Calculations on a freestanding Hf0.5Zr0.5O2 membrane with (111) faces and 3 cation layers, derived from the monoclinic P21/c polymorph (Hf and Zr in alternate planes, in-plane lattice relaxed, with areas as cut, bare) with r2SCAN+rVV10 (remark: not checked against measurements; the k-mesh can miss a band edge) yield an EA (bulk band edge, mean of both faces) of 3.03 eV.
With one-shot HSE06 on r2SCAN+rVV10 orbitals and geometries, we obtain for an isolated slab with 6 metal-atom layers built from bulk P42/nmc HfO2 in the (110) orientation (indexed on a 3.6 × 3.6 × 5.2 Å cell, at +3% biaxial strain, bare, held to its symmetry) (remark: not checked against measurements; keeps its phase only while its symmetry is held; the k-mesh can miss a band edge) an EA (bulk band edge, mean of both faces) of 2.44 eV.
Calculations on a freestanding ZrO2 membrane with (011) faces and 8 cation layers, derived from the monoclinic P21/c polymorph (bare) with one-shot HSE06 on r2SCAN+rVV10 orbitals and geometries (remark: not checked against measurements; the k-mesh can miss a band edge) yield an EA (bulk band edge, mean of both faces) of 1.71 eV.
With HSE06 on r2SCAN+rVV10 geometries, we obtain for a free-standing (0001) film of 5 cation layers cut from layered hexagonal (P63/mmc) AlN (indexed on a 3.3 × 3.3 × 4.1 Å cell, bare) (remark: not checked against measurements; the k-mesh can miss a band edge) an EA (bulk band edge, mean of both faces) of 0.66 eV.
Calculations on a freestanding ZnO thin film with (100) surfaces and 6 cation layers derived from the Fm-3m rocksalt structure (bare) with r2SCAN+rVV10 (remark: not checked against measurements; the k-mesh can miss a band edge) yield an EA (bulk band edge, mean of both faces) of 3.75 eV.
Calculations on a free-standing (110) film of 3 cation layers cut from rutile (P42/mnm) TiO2 (bare) with one-shot HSE06 on r2SCAN+rVV10 orbitals and geometries (remark: not checked against measurements; one-shot gaps come out too wide in this compound; the k-mesh can miss a band edge) yield an E_vac − E_CBM averaged over both faces of 4.96 eV and a calculated energy band gap (counting any surface states) of 3.44 eV.
Calculations on a freestanding GaN thin film with (10-10) orientation and 6 cation layers derived from the wurtzite structure (P63mc) (2×1 cell, with 3 H2O taken up on each face per 33 Å² cell) with one-shot HSE06 on r2SCAN+rVV10 orbitals and geometries (remark: not checked against measurements; some molecules are loosely bound and turn easily; sensitive to the arrangement of H; the k-mesh can miss a band edge) yield an EA (bulk band edge, mean of both faces) of 3.72 eV.
With one-shot HSE06 on r2SCAN+rVV10 orbitals and geometries, we obtain for free-standing α-Al2O3 in the corundum structure (R-3c, (10-10) slab, thickness = 6 cation layers) (indexed on a 4.8 × 4.8 × 13.0 Å cell, bare) (remark: not checked against measurements; the k-mesh can miss a band edge) an EA (bulk band edge, mean of both faces) of 0.73 eV.
Calculations on a free-standing (100) film of 6 cation layers cut from β (C2/m) Ga2O3 (indexed on a 12.2 × 3.0 × 5.8 Å cell, 2×1 cell, with 2 NH3 taken up on each face per 35 Å² cell) with one-shot HSE06 on r2SCAN+rVV10 orbitals and geometries (remark: not checked against measurements; some molecules are loosely bound and turn easily; sensitive to the arrangement of H; the k-mesh can miss a band edge) yield an EA (bulk band edge, mean of both faces) of 1.92 eV.